At the HSE06 level, rhombohedral double perovskite Ba₂BiTaO₆ shows a cell length a of 6.079 Å, a unit-cell parameter c of 14.70 Å, a density of 8.057 g/cm^3, a nearest-neighbor distance averaged over all atoms of 2.172 Å, a smallest first-neighbour distance of oxygen of 1.993 Å and a longest O–neighbour distance in the first coordination sphere of 1.993 Å.
According to HSE06+D3, octafluoronaphthalene (C₁₀F₈) (pressure: 1 GPa) has a calculated VBM–CBM gap of 4.03 eV.
At the r2SCAN level, TaFe4Hg in F-43m (on the lattice of TaFe4Zn) shows a nearest-neighbor distance averaged over all atoms of 2.513 Å and an average distance from the Hg site to its 16 nearest neighbors of 2.824 Å.
According to optB88-vdW, CaSrTi2O6 in I-42m (at 4 GPa) has a mean atomic volume of 11.5 Å^3/atom.
According to r2SCAN+D3(BJ), TaMoReSe₆ in Cm (+2.25% shear deformation between [001] and [010]) has a strain energy of 1.398 meV/atom and a shearing stress (τ) of 0.955 GPa.
At the r2SCAN+rVV10 level, HfTi₂Cr₂N₅ in R3m (+2.4% biaxial strain parallel to (0001), zero out-of-plane strain) shows a net magnetic moment μ of 0.54 Bohr magnetons per atom.
At the r2SCAN level, germanium diphosphide (GeP₂) in Pa3̄ shows a ν_VRH of 0.224, a polycrystalline longitudinal sound velocity of 6.174 km s⁻¹, a speed of sound (shear waves, polycrystal) of 3.680 km s⁻¹ and a Debye temperature from elastic constants of 466.2 K.
According to r2SCAN, Ba₂InP₂ in Cmc2₁ (remark: doubtful) has an average DOS within approximately ±0.2 eV of the Fermi level of 0.277 states/eV per atom.
According to PET-OMAD-S (machine-learned potential), TaVAl₆ in Cmmm has a mean atomic volume of 15.0 Å^3/atom.
At the SevenNet-l3i5 (machine-learned potential) level, Ni3N in P6322 shows a mean atomic volume of 9.8 Å^3/atom.
According to PBEsol, LiMgSc₈Au₂Zn₄ in P2/m has a mean atomic volume of 18.9 Å^3/atom.
At the PBEsol level, HfZr₂VN₄ in Cm (under uniaxial strain of -0.75% in the [100] direction) shows a longest N–neighbour distance in the first coordination sphere of 2.294 Å and a mean strain normal to the load axis of 0.206 %.